Computed values

| Crystal | Case | Theory | Remark | Result |
|---|---|---|---|---|
| CH3⁺ + CF3O + 2e⁻ fragmentation channel of gas-phase CF3OCH3 under electron impact | parent molecule: methyl trifluoromethyl ether | CCSD(T)//ωB97X-D3(BJ) | - | thermodynamic threshold energy at 0 K 13.93 eV |
| reaction Co(EtCp)2(g) + 3 AlH(CH3)2(g) → CoAl(s) + 2 Al(CH3)3(g) + 7/2 CH2CHCCH(g) + 7/2 H2(g) | - | RPBE//rev-vdW-DF2 | this method missed its lab check, putting depositions too far uphill | reaction energy from total electronic energies 6.01 eV; Gibbs reaction energy at 200 °C, all gases at 1 bar each 1.65 eV; Gibbs reaction energy at 300 °C, all gases at 1 bar each 0.88 eV; Gibbs reaction energy at 400 °C, all gases at 1 bar each 0.10 eV |
| a free-standing (111) film of 5 cation layers cut from polar orthorhombic (Pca21) Hf0.5Zr0.5O2 | polar axis c, Hf and Zr in alternate planes, at +3% biaxial strain, bare | LDA on r²SCAN+rVV10 geometries | not checked against measurements; includes the effect of the field from its faces' net charge | (E_slab − N·E_bulk)/(2A), with E_bulk at the same strain as the slab 1.545 J m⁻²; energy relative to the unstrained bulk monoclinic (P21/c) phase 602.6 meV per cation |
| gaseous TiMe | name: methyltitanium | ωB97M-V//ωB97X-D3(BJ) | - | cation relaxation energy (E_relaxed − E_neutral geometry) -0.03 eV; energy change of the anion on relaxation from the neutral geometry -0.01 eV |
| In2O3 with an amorphous structure | O atom (neighbours In at 2.21 Å (which has 6 O), In at 2.28 Å (6 O), In at 2.30 Å (5 O), In at 2.32 Å (4 O); 2.46 Å from the defect) at an O vacancy holding one H (charge 0; as H on metal; the missing O was bonded to 3 In; nearest metals In at 1.6 Å, In at 2.1 Å, In at 2.4 Å, In at 3.1 Å and In at 3.8 Å) | r²SCAN | not checked against measurements; a learned potential made the glass; this form is never the stable one in HSE06 | isotropic component of the ¹⁷O hyperfine tensor -41.6 MHz; smallest-magnitude principal component of the oxygen-17 hyperfine interaction -31.1 MHz; intermediate-magnitude principal value of the ¹⁷O hyperfine tensor -31.2 MHz; ¹⁷O hyperfine principal value (largest in magnitude) -62.6 MHz |
| Ga-doped Ge (Fd-3m, 6.8×10²⁰ cm⁻³, 1.56 at.% substitutional Ga) | periodic neutral impurities, r2SCAN lattice of the undoped host, spin-orbit coupling neglected, conduction band minimum taken at the L point | LAK on r²SCAN geometries | not checked against measurements | M_rms·V_cell for dopant scattering of holes (q = 0.55 Å⁻¹, states 0.38 eV from Ev) 52 eV Å³ |
| a Si dangling bond (backed by three C) with added OH near the interface of SiO2 on the polar faces of 4H-SiC | 0.8 Å into the 4H-SiC from interface 1, the Si face, (0001), of 4H-SiC against SiO2 | r²SCAN | one site in one model; the site was built around H, so may be tight; a lower structure may be missing; not checked against measurements | binding energy (positive if bound) relative to a free OH radical, charge 0 before and after 4.81 eV; binding energy (positive if bound) relative to a free OH radical (Fermi level at the VBM of 4H-SiC) 3.55 eV; binding energy (positive if bound) relative to a free OH radical (Fermi level at mid-gap of 4H-SiC) 4.81 eV; binding energy (positive if bound) relative to a free OH radical (Fermi level at the CBM of 4H-SiC) 4.81 eV |
| solid Mo(iPr-guan)(C3H7N)Cl3 (C3H7N has SMILES CC(C)[N-2]) | molecular crystal, space group P-1, 2 formula units per primitive cell, hypothetical packing copied from the W analogue, an ordered model of a disordered crystal | r²SCAN+rVV10//rev-vdW-DF2 | the same calculation in rev-vdW-DF2 missed its lab check on differences between like compounds | sublimation energy at 0 K without ZPE 150.1 kJ/mol; sublimation enthalpy at 298 K from the static energy with a −2RT correction 145.2 kJ/mol |